Computed values

Compound & System & Theory & Remark & Distance from the attacked Si to the leaving Si [Å] & Distance from the attacked Si to the molecule's attacking H [Å] & Distance from the molecule's attacking H to the transferred H [Å] & Distance from the leaving Si to the transferred H [Å] \\
\hline
amorphous SiOₓ with x = 1.5 (modelled as Si44O66) & reaction Si-Si + H2 → Si-H + H-Si of one molecule with one Si-Si bond, at one 2.36 Å bond picked for a low transition state and for a low product, with the attacked Si bonded to 2 O and 2 Si, and the leaving Si to 2 O and 2 Si at angles of 100°, 101° and 108° to the bond, with the molecule beside it, before it reacts & r2SCAN+rVV10 & the glass is a bond-switching model & 2.37 & 2.86 & 0.75 & 2.62 \\